| Crystal | System | Functional | Remark | Result |
|---|---|---|---|---|
| bare Cu(100) | reaction MoCl5 → MoCl4* + Cl* at a full inhibitor layer of (dimethylamino)trimethylsilane (bound by SiMe3(NMe2) → SiC5H14N* + ½ H2; 2.0 per nm²), 1.01 nm² cell | r2SCAN+rVV10 | an unconfirmed saddle | Bader charge on the reacting Cu atom in the transition state 0.14 e; Bader charge on the reacting Mo atom in the transition state 1.70 e; Bader charge on the reacting Cl atom in the transition state -0.59 e |
| clean W(110) | inhibitor layer of pinacolborane (bound by HBpin → BC6H12O2* + ½ H2), supercell area of 1.48 nm² | r2SCAN+rVV10 | this method missed its lab check on layers' densities and losses | maximum coverage before sites run out or added molecules gain over 1.6 eV less than the first 2.7 molecules per nm² |
| aminated (001) surface of monoclinic HfO2 with bridging NH2 and OH densities of 3.8 and 3.8 nm⁻², respectively | reaction N-H* + HfCl4 → N-HfCl3* + HCl, supercell area of 1.06 nm² | optB88-vdW//r2SCAN+rVV10 | not checked against measurements; the slab has a lower form | ΔE_r for forming the adsorbed products from the non-interacting reactants -1.18 eV; energy of the separated products relative to the separated reactants -0.77 eV; ΔE_des (gaseous product) 0.40 eV |
| silicon (100)-(2×1) surface in which every dimer carries one NH2 group and one hydrogen atom (NH2 always on the same side of the row) | reaction [C4H9S]* + Ru(tmm)(CO)3 → [C4H9S]Ru(tmm)(CO)2* + CO (Ru(tmm)(CO)3 = tricarbonyl(trimethylenemethane)ruthenium) at a full inhibitor layer of butanethiol (bound by BuSH + NH2* → C4H9S* + NH3; 3.4 per nm²), supercell area of 1.18 nm² | r2SCAN+rVV10 | not checked against measurements; a spectator ligand has slipped on or left its metal; an unconfirmed saddle | transition-state energy relative to the separated reactants 1.70 eV; activation barrier relative to the adsorbed state 2.17 eV |
| clean Ru(0001) | reaction Ru(tmm)(CO)3 → Ru(tmm)(CO)2* + CO* (Ru(tmm)(CO)3 = tricarbonyl(trimethylenemethane)ruthenium) at a full inhibitor layer of butanoic acid (bound by nPrCOOH → C4H7O2* + ½ H2; 6.3 per nm²), at a gas pressure of 10 Pa, in a 1.57 nm² simulation cell | transition-state theory on r2SCAN+rVV10 | not checked against measurements; a surface atom is drawn up, over an unknown barrier; from a constrained structure, not a true saddle; the final products' energy is unknown; the inhibitors move aside, over an unknown barrier; the top may be a constrained point on the way into the layer; with estimated vibrations | lg(r_net / s⁻¹) per site, competing pathways excluded, T = 150 °C -80.9; lg(r_net / s⁻¹) per site, competing pathways excluded, T = 250 °C -65.7; lg(r_net / s⁻¹) per site, competing pathways excluded, T = 350 °C -55.3 |
| methyl-terminated amorphous SiO2 with residual OH (2.8 Si-CH3 and 1.4 OH per nm²), a model of SiOCH | reaction O-H* + Al(iBu)3 → O-Al(iBu)2* + isobutane (Al(iBu)3 = triisobutylaluminium) at a full inhibitor layer of (dimethylamino)trimethylsilane (bound by SiMe3(NMe2) + H* → SiC3H9* + C2H7N; 0.7 per nm²), supercell area of 1.45 nm² | r2SCAN+rVV10 | not checked against measurements; one patch of a glass that a learned potential made; the slab may have a lower form | transition-state energy relative to the separated reactants 0.63 eV; activation barrier relative to the adsorbed state 1.46 eV; ΔE_TS, inhibited minus uninhibited surface, each at its best site 1.63 eV; ΔE_r for forming the adsorbed products from the non-interacting reactants -1.78 eV; energy of the separated products relative to the separated reactants -1.43 eV |
| bare TiN(100) | Mo(CO)6 adsorbed on a full inhibitor layer of hexanethiol (bound by HexSH → C6H13S* + ½ H2; 5.6 per nm²), 1.78 nm² cell, gas at 10 Pa | transition-state theory on rev-vdW-DF2//r2SCAN+rVV10 | not checked against measurements; its electronic state is in doubt; with estimated vibrations | log₁₀ of the equilibrium fractional surface coverage of the undissociated molecule at 250 °C, reactions excluded -11.0 |
| clean CoSi2(111) surface with Si-Co-Si trilayer termination | reaction HfCl4 → HfCl3* + Cl* at a full inhibitor layer of aniline (bound by aniline → C6H6N* + H*; 3.6 per nm²), less one molecule per cell,, at a gas pressure of 10 Pa, in a 1.10 nm² simulation cell | transition-state theory on rev-vdW-DF2//r2SCAN+rVV10 | not checked against measurements; an unconfirmed saddle; the product can fall back, so it assumes a further step that takes 1 s; with estimated vibrations | lg(r_net / s⁻¹) per site, competing pathways excluded, T = 150 °C -1.5; lg(r_net / s⁻¹) per site, competing pathways excluded, T = 250 °C -3.7; lg(r_net / s⁻¹) per site, competing pathways excluded, T = 350 °C -5.2 |
| native-oxide model for ruthenium consisting of a disordered RuO2 layer on Ru(0001) with 3.8 OH per square nanometre | reaction Ru(EtCp)2 → C14H17Ru* + H* (by C-H scission; Ru(EtCp)2 = bis(ethylcyclopentadienyl)ruthenium) at a full inhibitor layer of bis(dimethylamino)dimethylsilane (bound by SiMe2(NMe2)2 + H* → SiC4H12N* + C2H7N; 1.9 per nm²), less one molecule per cell,, at a gas pressure of 10 Pa, in a 1.57 nm² simulation cell | transition-state theory on optB88-vdW//r2SCAN+rVV10 | not checked against measurements; an unconfirmed saddle; its electronic state is in doubt; one patch of a glass that a learned potential made; the product can fall back, so it assumes a further step that takes 1 s; with estimated vibrations | lg(r_net / s⁻¹) per site, competing pathways excluded, T = 150 °C -15.8; lg(r_net / s⁻¹) per site, competing pathways excluded, T = 250 °C -15.5; lg(r_net / s⁻¹) per site, competing pathways excluded, T = 350 °C -15.3 |